Simulation summary

Li2Zn3Te4 (P-43m) by PBEsol+D3(BJ) -> calculated band-gap energy 1.5 eV